Computed values

H-terminated Si(110) (one H per surface Si atom), etch step (*Si)(*SiH)2Si(OH) + H2O(g) + H2O(g) → (*SiH)2Si(OH)2 + *SiH + H2O(g) (H2O breaking the Si-Si back bond, with a second H2O as the proton's relay), in-plane cell area of 1.25 nm² by transition-state theory on HSE06-D3(BJ)//r2SCAN+rVV10 with a CCSD(T) cluster correction (remark: r2SCAN+rVV10 missed its lab check on barriers; a higher saddle may lie on the way) -> log10 k (k in s⁻¹, reaction from the adsorbed state, 25 °C) -19.6, log10 k (k in s⁻¹, reaction from the adsorbed state, 250 °C) -6.6, log10 k (k in s⁻¹, reaction from the adsorbed state, 600 °C) 0.2